Simulation summary

WTiN<sub>2</sub> [Pmm2, no. 25] by DFT (PBEsol) (remark: doubtful: differences from other cells or methods may come from unequal k-meshes, smearings or other settings; without LO-TO splitting) -> highest Γ-point phonon frequency 635 cm⁻¹